r2SCAN on r2SCAN+rVV10 geometries run on amorphous phase of La2Si2O7, one Ar atom, lowest-energy interstitial site of one cell, centre 2.63 Å from the nearest pristine host atom, shortest contact with the host Ar···O 2.80 Å (remark: not checked against measurements; a learned potential made the glass) finished: gas insertion energy E_ins (w.r.t. the free gas, negative for binding) = 0.43 eV
PBEsol on rescaled r2SCAN geometries run on Ta4N3 (I4/mmm), interstitial C, most stable site, C next to 6 Ta, C taken from CH4 with release of H2 (remark: not checked against measurements) finished: heat of solution without zero-point correction = 0.80 eV, solution energy including r2SCAN zero-point energy = 0.27 eV
PBEsol on rescaled r2SCAN geometries run on tungsten monocarbide (WC) (P-6m2), V_W–B complex, B neighboring 2 C, incl. W vacancy formation, μ_B from B2H6 with H2 as product, μ_W from pure W (remark: not checked against measurements) finished: heat of solution without zero-point correction = 5.68 eV, solution energy including r2SCAN zero-point energy = 5.37 eV
PBEsol on rescaled r2SCAN geometries run on ScAl (Pm-3m), interstitial helium, preferred site, He with 2 neighboring Sc, referenced to gas-phase He (remark: not checked against measurements) finished: heat of solution without zero-point correction = 2.76 eV, solution energy including r2SCAN zero-point energy = 2.87 eV